Calculated properties

We ran LDA on Ba substituting for Rb in Rb2NaMgF6 (I4/mmm) (1 in 6) (remark: doubtful: it includes the strain energy of another functional's geometry) and found that its energy of substitution is -6.9 eV.

We ran LDA on titanium on the tantalum site in Ta-Ni compound TaNi3 (Pm-3n, No. 223) (on 1 of 8 sublattice sites) (remark: doubtful: it includes the strain energy of another functional's geometry) and found that its energy of substitution is -0.1 eV.

We ran PBEsol on nitrogen on the phosphorus site in Sc6P2Te3S (P-1, No. 2) (on 1 of 6 sublattice sites) and found that its energy of substitution is 0.3 eV.

When lead on the magnesium site in Mg-Zr-Rh compound MgZrRh (P4/nmm, No. 129) (on 1 of 18 sublattice sites) is calculated with PET-OMAD-S (machine-learned potential), the energy of substitution is 0.5 eV.